formula & system & method & remark & log₁₀(r(TiC(100))/r(SiO$_{2}$)), T = 150 °C & log₁₀(r(TiC(100))/r(SiO$_{2}$)), T = 250 °C & log₁₀(r(TiC(100))/r(SiO$_{2}$)), T = 350 °C \\
\hline
bare TiC(100) vs. a-SiO$_{2}$, σ(OH) = 4.1 nm⁻² & initial uptake of bis(cyclopentadienyl)ruthenium with no inhibitor, precursor pressure at the surface 10 Pa & transition-state theory on rev-vdW-DF2//r2SCAN+rVV10 (no better than guessing on published processes) & this method missed its lab check on sticking probabilities; first steps on ideal surfaces, not a film's selectivity; one patch of a glass that a learned potential made; the slab has a lower form; this approach missed its lab check on selectivity & 10.3 & 7.5 & 4.9 \\